DFT results

Compound & Space group & System & Functional & Remark & Result \\
\hline
Li2CdSiSeTe3 & Cm & - & SevenNet-l3i5 (machine-learned potential) & - & shear modulus (Hill average) 11.22 GPa; Young's modulus (Hill average) 29.58 GPa; Poisson's ratio (Hill average) 0.318; longitudinal speed of sound in a polycrystal 3.098 km/s; transverse speed of sound in a polycrystal 1.602 km/s; elastic Debye temperature 173.3 K \\
ScIr$_2$Ga$_4$ & R$\bar{3}$m & - & SevenNet-0 (machine-learned potential) & - & shear modulus (Hill average) 22.88 GPa; Young's modulus (Hill average) 65.10 GPa; elastic constant C11 199.6 GPa; elastic constant C12 145.1 GPa; elastic constant C13 104.2 GPa; elastic constant C33 173.1 GPa \\
Sn$_3$ZnSeTe$_3$ & Amm2 & - & PET-MAD-S 1.6 (machine-learned potential) & - & shear modulus (Hill average) 15.16 GPa; Young's modulus (Hill average) 38.45 GPa; highest zone-centre vibration of the computed cell 159.2 cm⁻¹; Poisson's ratio (Hill average) 0.268; longitudinal speed of sound in a polycrystal 2.855 km/s; transverse speed of sound in a polycrystal 1.607 km/s \\
SrRh$_3$Sn$_2$ & P6mm & - & PBEsol & - & shear modulus (Hill average) 62.56 GPa; Young's modulus (Hill average) 159.2 GPa; elastic constant C11 179.0 GPa; elastic constant C12 56.47 GPa; elastic constant C13 94.20 GPa; elastic constant C33 220.7 GPa \\
ordered AlP$_{0.2}$Sb$_{0.8}$ & R3m & - & PET-OMAD-S+D3(BJ) (machine-learned potential) & - & shear modulus (Hill average) 28.60 GPa; Young's modulus (Hill average) 73.87 GPa; elastic constant C11 101.3 GPa; elastic constant C12 38.91 GPa; elastic constant C13 34.49 GPa; elastic constant C33 113.8 GPa \\
Ga$_2$BAs$_2$Sb & Imm2 & - & PET-OMat-S+D3(BJ) (machine-learned potential) & - & shear modulus (Hill average) 45.22 GPa; Young's modulus (Hill average) 113.1 GPa; Poisson's ratio (Hill average) 0.251; Vickers hardness (empirical estimate) 6.828 GPa; longitudinal speed of sound in a polycrystal 4.954 km/s; transverse speed of sound in a polycrystal 2.857 km/s \\
CTiV & P3m1 & 1 + 1 superlattice & GFN1-xTB (tight binding) & doubtful: the cell is unstable against strain in DFT & shear modulus (Hill average) 79.88 GPa; Young's modulus (Hill average) 206.0 GPa; Poisson's ratio (Hill average) 0.290; longitudinal speed of sound in a polycrystal 7.047 km/s; transverse speed of sound in a polycrystal 3.835 km/s; elastic Debye temperature 567.7 K \\
In$_2$GaPAs$_2$ & Imm2 & - & PBEsol & - & shear modulus (Hill average) 32.71 GPa; Young's modulus (Hill average) 83.64 GPa; Poisson's ratio (Hill average) 0.279; Vickers hardness (empirical estimate) 4.939 GPa; longitudinal speed of sound in a polycrystal 4.501 km/s; transverse speed of sound in a polycrystal 2.494 km/s \\
HfGeO$_4$ & I$\bar{4}$m2 & - & SevenNet-0 (machine-learned potential) & - & shear modulus (Hill average) 53.80 GPa; Young's modulus (Hill average) 145.9 GPa; elastic constant C11 271.2 GPa; elastic constant C12 106.6 GPa; elastic constant C13 136.3 GPa; elastic constant C33 220.0 GPa \\
TiVInC & P$\bar{3}$m1 & - & PET-OMAD-S (machine-learned potential) & - & shear modulus (Hill average) 88.67 GPa; Young's modulus (Hill average) 218.5 GPa; elastic constant C11 256.8 GPa; elastic constant C12 71.70 GPa; elastic constant C13 81.38 GPa; elastic constant C33 240.4 GPa \\
HfNi$_2$Si$_2$ & I4/mmm & - & PET-OMAD-S (machine-learned potential) & - & shear modulus (Hill average) 68.66 GPa; Young's modulus (Hill average) 182.2 GPa; elastic constant C11 242.4 GPa; elastic constant C12 124.9 GPa; elastic constant C13 148.9 GPa; elastic constant C33 254.4 GPa \\
ordered In$_{0.5}$Ga$_{0.5}$BiS & Cm & - & LDA & - & shear modulus (Hill average) 12.09 GPa; Young's modulus (Hill average) 30.94 GPa; Poisson's ratio (Hill average) 0.279 \\
VCr$_3$ & Immm & - & MACE-MPA-0 (machine-learned potential) & - & shear modulus (Hill average) 101.6 GPa; Young's modulus (Hill average) 266.2 GPa; Poisson's ratio (Hill average) 0.310; longitudinal speed of sound in a polycrystal 7.223 km/s; transverse speed of sound in a polycrystal 3.792 km/s; elastic Debye temperature 549.1 K \\
GeHfO$_3$ & P2$_1$/m & - & PET-OMat-S (machine-learned potential) & - & shear modulus (Hill average) 44.32 GPa; Young's modulus (Hill average) 111.9 GPa; Poisson's ratio (Hill average) 0.262; longitudinal speed of sound in a polycrystal 4.369 km/s; transverse speed of sound in a polycrystal 2.479 km/s; elastic Debye temperature 342.3 K \\
ordered BiSeI$_{0.25}$Br$_{0.5}$Cl$_{0.25}$ & Cm & - & SevenNet-l3i5+D3(BJ) (machine-learned potential) & - & shear modulus (Hill average) 8.33 GPa; Young's modulus (Hill average) 21.92 GPa; highest zone-centre vibration of the computed cell 172.8 cm⁻¹; energy of mixing from Bi2Se2IBr and Bi2Se2BrCl in the Pm structure 4.528 meV/atom; Poisson's ratio (Hill average) 0.316 \\
FePSe & Pmn2$_1$ & - & MACE-MPA-0 (machine-learned potential) & doubtful: it relaxed to a cell whose proportions differ from the given one's by over 8% & shear modulus (Hill average) 97.55 GPa; Young's modulus (Hill average) 226.8 GPa; Poisson's ratio (Hill average) 0.163; longitudinal speed of sound in a polycrystal 6.127 km/s; transverse speed of sound in a polycrystal 3.889 km/s; elastic Debye temperature 525.5 K \\